SiP, sheet by rVV10 => valence band maximum below the vacuum level 6.10 eV
CaMgSbI, sheet, two layers, parallel, I over Sb by HSE06+D3 => valence band maximum below the vacuum level 5.58 eV